First-principles data

RhAsP (#4), (001) facet, film 13.7 angstroms in thickness
functional: rev-vdW-DF2
work function: 5.2 eV